Crystal & System & Functional & Remark & Adsorption energy for molecular (undissociated) adsorption, negative if favorable [eV] \\
\hline
amorphous SiO2 with 4.1 Si-CH3 groups/nm² & tricarbonyl(trimethylenemethane)ruthenium adsorbed, lateral cell area: 1.45 nm² & optB88-vdW//r²SCAN+rVV10 & not checked against measurements; one patch of a glass that a learned potential made; the slab may have a lower form & -0.71 \\
clean (110) surface of tungsten & H2O adsorbed on a full inhibitor layer of acetylacetone (enol) (bound by Hacac → C5H7O2* + ½ H2; 2.7 per nm²), lateral cell area: 1.48 nm² & rev-vdW-DF2//r²SCAN+rVV10 & r2SCAN+rVV10 missed its lab check on layers' densities and losses & -0.30 \\
TiN (100), bare & Hf(NO3)4 adsorbed, lateral cell area: 1.16 nm² & optB88-vdW//r²SCAN+rVV10 & not checked against measurements; a lower, reacted state exists; the adsorbed molecule has a nearly broken bond & -5.11 \\
amorphous Al2O3 with 7.2 OH per nm² & hexanethiol adsorbed, 1.11 nm² cell & optB88-vdW//r²SCAN+rVV10 & not checked against measurements; crowded by its periodic images; one patch of a glass that a learned potential made; the slab has a lower form & -1.34 \\